Computed values

cassiterite (tin dioxide), Mg replacing Sn, charge -1, spin 1/2, about Cs symmetry, nucleus: Sn with 6 O at 2.02 to 2.09 Å, 4.78 Å from the atom with the most spin, mean of 2 alike by r2SCAN on HSE06 geometries -> integrated spin magnetization in the atom's Voronoi volume 0.000 electrons